Computed values

PBE gives Ho3MnSe6 (space group Cmc21) a volume per atom of 25.8 Å³/atom.

rev-vdW-DF2 gives an ultrathin sheet of W2NbS5Se (remark: doubtful) an E_vac − EF of 5.83 eV.

LDA predicts that In3P2As (space group I-4m2) has a crystallographic density Dx of 5.189 g/cm3, a nearest-neighbor distance averaged over all atoms of 2.545 angstrom, a unit-cell parameter a of 4.173 angstrom, a lattice parameter c of 17.69 angstrom and an average distance from the In site to its 4 nearest neighbors of 2.555 angstrom.

GW (G0W0@PBEsol) gives B2AsSb (space group P3m1) (-0.8% biaxial strain in the (0001) plane) a computed Eg of 1.11 eV.

PET-OMat-S (machine-learned potential) gives PtZrS2Se2 (space group Pm) (remark: doubtful: it includes the strain energy of another functional's geometry) an E_f of -0.81 eV atom⁻¹.

PBE gives scandium tantalate (ScTaO4) (space group P-4m2) a computed Eg^dir of 3.024 eV.

PBEsol gives NiCoSi (nickel cobalt silicide) (space group F-43m) a volume per atom of 12.3 Å³/atom.

PBEsol gives Nb2CN (space group P3m1) (+3% biaxial strain in the (0001) plane) (remark: doubtful) an E(ε) − E(0) of 2.567 meV per atom.